Simulation summary

Compound & Symmetry & Case & Theory & Remark & Top optical phonon [cm-1] \\
\hline
Zr$_3$Mg & I4/mmm & - & r2SCAN & without LO-TO splitting & 268 \\
quaternary Heusler MnCoNiSn & F-43m & +1% biaxial strain in the (001) plane, other dimensions held & r2SCAN & without LO-TO splitting & 227 \\
AlFeMnW & F$\bar{4}$3m & -1% biaxial strain parallel to (001) & HSE06 & without LO-TO splitting & 379 \\
AlCuRh$_2$ & P4/mmm & - & PET-OMat-S (machine-learned potential) & without LO-TO splitting & 298 \\
Rh$_2$Ta & Cmcm & -3.6% biaxial strain parallel to (010) & PBEsol & without LO-TO splitting & 252 \\
B$_3$PAsSb & Imm2 & - & PBEsol & without LO-TO splitting & 722 \\
Ba2SeH2 & P-3m1 & at 8 GPa & PBEsol & without LO-TO splitting & 854 \\
AlInSb$_2$ & R3m & +1.6% strain along the [11$\bar{2}$0] axis, no transverse cell relaxation & PET-OMAD-S (machine-learned potential) & without LO-TO splitting & 305 \\